Computed values

We ran binary-encounter-Bethe (BEB) theory on G0W0 levels//ωB97X-D3(BJ) on gaseous BaCl (name: barium monochloride) (remark: not checked against measurements; too low, as an outer core shell is left out) and found that its electron energy at the peak of the ionisation cross section is 40 eV.
We ran binary-encounter-Bethe (BEB) theory on G0W0 levels//ωB97X-D3(BJ) on gaseous SiHClBrI (name: bromochloroiodosilane) (remark: not checked against measurements) and found that its electron energy at the peak of the ionisation cross section is 60 eV.
We ran binary-encounter-Bethe (BEB) theory on G0W0 levels//ωB97X-D3(BJ) on gaseous GaHBr2 (name: dibromohydridogallium) (remark: not checked against measurements) and found that its electron energy at the peak of the ionisation cross section is 64 eV.
We ran binary-encounter-Bethe (BEB) theory on G0W0 levels//ωB97X-D3(BJ) on gaseous SnMe(NMe2)3 (name: tris(dimethylamido)(methyl)tin) (remark: not checked against measurements) and found that its electron energy at the peak of the ionisation cross section is 71 eV.
We ran binary-encounter-Bethe (BEB) theory on G0W0 levels//ωB97X-D3(BJ) on gaseous GeEtCl (name: chloro(ethyl)germanium) (remark: not checked against measurements) and found that its electron energy at the peak of the ionisation cross section is 64 eV.
When gaseous tBu-amd (name: the neutral radical of the N,N'-di-tert-butylacetamidinato ligand) is calculated with binary-encounter-Bethe (BEB) theory on G0W0 levels//ωB97X-D3(BJ) (remark: not checked against measurements), the electron energy at the peak of the ionisation cross section is 74 eV.
When gaseous ZnEt(CF3) (name: ethyl(trifluoromethyl)zinc) is calculated with binary-encounter-Bethe (BEB) theory on G0W0 levels//ωB97X-D3(BJ) (remark: not checked against measurements), the electron energy at the peak of the ionisation cross section is 97 eV.
We ran binary-encounter-Bethe (BEB) theory on G0W0 levels//ωB97X-D3(BJ) on gaseous PI (name: phosphorus monoiodide) (remark: not checked against measurements) and found that its electron energy at the peak of the ionisation cross section is 52 eV.
When gaseous InEt (name: ethylindium) is calculated with binary-encounter-Bethe (BEB) theory on G0W0 levels//ωB97X-D3(BJ) (remark: not checked against measurements), the electron energy at the peak of the ionisation cross section is 68 eV.
We ran binary-encounter-Bethe (BEB) theory on G0W0 levels//ωB97X-D3(BJ) on gaseous Te(NH2)(NHtBu) (name: amido(tert-butylamido)tellurium) (remark: not checked against measurements) and found that its electron energy at the peak of the ionisation cross section is 68 eV.
We ran binary-encounter-Bethe (BEB) theory on G0W0 levels//ωB97X-D3(BJ) on gaseous Mg(NH2)(NEtMe) (name: amido(ethylmethylamido)magnesium) (remark: not checked against measurements) and found that its electron energy at the peak of the ionisation cross section is 70 eV.
We ran binary-encounter-Bethe (BEB) theory on G0W0 levels//ωB97X-D3(BJ) on gaseous CBr3 (name: tribromomethyl radical) (remark: not checked against measurements) and found that its electron energy at the peak of the ionisation cross section is 62 eV.
We ran binary-encounter-Bethe (BEB) theory on G0W0 levels//ωB97X-D3(BJ) on gaseous C2H5Cl (name: chloroethane) (remark: not checked against measurements) and found that its electron energy at the peak of the ionisation cross section is 72 eV.
We ran binary-encounter-Bethe (BEB) theory on G0W0 levels//ωB97X-D3(BJ) on gaseous InH2(NEtMe) (name: (ethylmethylamido)dihydridoindium) (remark: not checked against measurements) and found that its electron energy at the peak of the ionisation cross section is 73 eV.
When gaseous MgFCl (name: chlorofluoromagnesium) is calculated with binary-encounter-Bethe (BEB) theory on G0W0 levels//ωB97X-D3(BJ) (remark: not checked against measurements), the electron energy at the peak of the ionisation cross section is 74 eV.
We ran binary-encounter-Bethe (BEB) theory on G0W0 levels//ωB97X-D3(BJ) on gaseous InEt3 (name: triethylindium) (remark: not checked against measurements) and found that its electron energy at the peak of the ionisation cross section is 71 eV.
We ran binary-encounter-Bethe (BEB) theory on G0W0 levels//ωB97X-D3(BJ) on gaseous C2F2 (name: difluoroacetylene) (remark: not checked against measurements) and found that its electron energy at the peak of the ionisation cross section is 100 eV.
When gaseous Mg(EtCp)2 (name: bis(ethylcyclopentadienyl)magnesium) is calculated with binary-encounter-Bethe (BEB) theory on G0W0 levels//ωB97X-D3(BJ) (remark: not checked against measurements), the electron energy at the peak of the ionisation cross section is 70 eV.
We ran binary-encounter-Bethe (BEB) theory on G0W0 levels//ωB97X-D3(BJ) on gaseous SiI(OMe)2 (name: iododimethoxosilicon) (remark: not checked against measurements) and found that its electron energy at the peak of the ionisation cross section is 70 eV.
We ran binary-encounter-Bethe (BEB) theory on G0W0 levels//ωB97X-D3(BJ) on gaseous AlHI (name: hydridoiodoaluminium) (remark: not checked against measurements) and found that its electron energy at the peak of the ionisation cross section is 50 eV.
When gaseous BMe2(SiCl3) (name: dimethyl(trichlorosilyl)borane) is calculated with binary-encounter-Bethe (BEB) theory on G0W0 levels//ωB97X-D3(BJ) (remark: not checked against measurements), the electron energy at the peak of the ionisation cross section is 68 eV.
We ran binary-encounter-Bethe (BEB) theory on G0W0 levels//ωB97X-D3(BJ) on gaseous Zn(nPr) (name: propylzinc) (remark: not checked against measurements) and found that its electron energy at the peak of the ionisation cross section is 74 eV.
We ran binary-encounter-Bethe (BEB) theory on G0W0 levels//ωB97X-D3(BJ) on gaseous Zn(OiPr) (name: isopropoxozinc) (remark: not checked against measurements) and found that its electron energy at the peak of the ionisation cross section is 81 eV.
When gaseous SnH3Me (name: trihydrido(methyl)tin) is calculated with binary-encounter-Bethe (BEB) theory on G0W0 levels//ωB97X-D3(BJ) (remark: not checked against measurements), the electron energy at the peak of the ionisation cross section is 60 eV.